According to r²SCAN molecular dynamics, the recoil ejection of Si(SiH)F2 from the surface of Si(111):H (1 H per top Si) + 1.7 HF/nm² (Si(SiH)F2 with 3 Si-Si bonds to the surface given 24.88 eV of translational energy straight out along the normal, its Si starting 2.98 Å under the highest atom, single run in a 1.15 nm² cell at 0 K) has a Si(SiH)F2 displacement along the outward normal at t = 7.59 fs of 0.540 Å, a Si(SiH)F2 displacement along the outward normal at t = 15.17 fs of 1.05 Å, a Si(SiH)F2 displacement along the outward normal at t = 22.83 fs of 1.55 Å, a Si(SiH)F2 displacement along the outward normal at t = 30.54 fs of 2.02 Å, a Si(SiH)F2 displacement along the outward normal at t = 39.55 fs of 2.54 Å and a Si(SiH)F2 displacement along the outward normal at t = 48.66 fs of 3.05 Å.